Formula & Symmetry & Method & Remark & Si2SSe3–Si2OSe3 mixing energy (C2/m endmembers as reference) [meV per atom] \\
\hline
Si4SOSe6 & No. 8 & optB88-vdW & doubtful: it includes the strain energy of another functional's geometry & -1.703 \\